First-principles data

| Compound | Symmetry | Functional | Result | measured |
|---|---|---|---|---|
| TiLuSO₆ | P312, #149 | PBE | ρ_calc 5.863 g/cm^3; average nearest-neighbor distance ⟨d_NN⟩ 1.849 Å; lattice parameter along the a axis 4.949 Å; c-axis length 4.685 Å; avg. NN distance at the Lu site (6 neighbors) 2.248 Å | - |
| LiMnO₂ (lithium manganese dioxide) | P1̄, #2 | PBEsol | ρ_calc 4.325 g/cm^3; average nearest-neighbor distance ⟨d_NN⟩ 1.941 Å; lattice parameter along the a axis 2.774 Å; unit-cell edge length b 3.032 Å; c-axis length 5.006 Å; avg. NN distance at the Li site (6 neighbors) 2.131 Å | LiMnO2 (orthorhombic, Pmmn): density = 4.2 g/cm³ |
| VPtSi | F-43m | PBE | ρ_calc 9.198 g/cm^3; average nearest-neighbor distance ⟨d_NN⟩ 2.524 Å; lattice parameter along the a axis 5.828 Å; avg. NN distance at the Pt site (8 neighbors) 2.524 Å | - |
| Al₇P₂As₅ | R3m, #160 | r²SCAN | ρ_calc 3.343 g/cm^3; average nearest-neighbor distance ⟨d_NN⟩ 2.419 Å; lattice parameter along the a axis 3.974 Å; c-axis length 68.15 Å; avg. NN distance at the Al site (4 neighbors) 2.434 Å | - |